Simulation summary

## MgO in Fm-3m, Li on Mg's site next to Sc on Mg's site, charge +1, spin 1/2, about Cs symmetry, nucleus: Mg with 6 O at 2.01 to 2.21 Å, 2.21 Å from the atom with the most spin
hybrid DFT (HSE06) results
remark: HSE06, which gave the structure, may spread the hole too far; the isotropic part lacks core polarization
²⁵Mg HFC principal component Aii (smallest in magnitude): 5.14 MHz
principal value of A(²⁵Mg) with the second-largest magnitude: 6.98 MHz
²⁵Mg principal hyperfine coupling constant of largest magnitude: 6.98 MHz

## α-aluminium oxide in R-3c, #167, pair made of substitutional nitrogen on the oxygen site and substitutional magnesium on the aluminum site, charge +1, spin 1/2, about C1 symmetry, nucleus: Mg with 5 O at 1.85 to 2.22 Å and 1 N at 2.15 Å, part of the defect, 2.15 Å from the atom with the most spin
hybrid DFT (HSE06) results
remark: the isotropic part lacks core polarization
²⁵Mg HFC principal component Aii (smallest in magnitude): 1.67 MHz
principal value of A(²⁵Mg) with the second-largest magnitude: 2.98 MHz
²⁵Mg principal hyperfine coupling constant of largest magnitude: 3.25 MHz